{"formula": "fluorinated m-HfO₂(001) with 7.6 bridging F nm⁻², plus 0.9 nm⁻² O → 2 F replacements", "case": "recoil ejection of HfF from the surface, centre-of-mass kick of 16.03 eV on HfF along the outward normal, anchored by 3 Hf-O and 3 Hf-F bonds, Hf 1.70 Å under the highest atom, 1.06 nm² cell, 0 K, one trajectory, fragment defined as the kicked atoms plus attached ligands, excluding any that came off", "xc": "r²SCAN molecular dynamics", "remark": "may be off, as the trajectory didn't conserve energy well", "force pulling the departing fragment back (at 341.86 fs) [eV/Å]": -0.73, "force pulling the departing fragment back (at 380.86 fs) [eV/Å]": -0.25}